First-principles data

| compound | space group | case | functional | remark | result |
|---|---|---|---|---|---|
| Cs7NaTe8 | Cm | - | GW (G0W0@PBEsol) | - | calculated electronic band gap 2.04 eV |
| Y8Ag2Ga | C2/m | (110) slab, slab thickness = 9.8 Å | LDA | doubtful: it includes the strain energy of another functional's geometry | surface energy 1.42 J m⁻² |
| CdAs2 | P41212 | (001) slab, slab thickness = 5.1 Å | HISS | - | calculated smallest valence-to-conduction band gap at the same k-point 2.313 eV |
| Ga2Mg3Bi3 | Fmmm | - | PET-MAD-S 1.6 (machine-learned potential) | - | enthalpy of formation 0.02 eV/atom |
| La3BiO6 | R-3 | sulfur atom occupying an oxygen lattice site (S(O)) (site 2 of 2), 1 out of 24 | HSE | - | calculated max. energy gap near EF 3.997 eV; calculated occupied-unoccupied gap 3.997 eV |
| Rh3Ga | I4/mmm | (100) slab, slab thickness = 7.7 Å | r²SCAN | - | near-Fermi-level density of states (DOS, window half-width ≈ 0.2 eV) 1.045 states/eV per atom |
| Zr2Ti2TeSe4S3 | Pm | - | OFR2 | - | near-Fermi-level density of states (DOS, window half-width ≈ 0.4 eV) 0.264 states/eV per atom |
| HfZrSn | P4/nmm | (100) slab, slab thickness = 8.2 Å | r²SCAN | - | average nearest-neighbour interatomic distance 2.944 Å; z_max − z_min of the slab's atomic positions 6.586 Å; minimum interatomic distance 2.885 Å |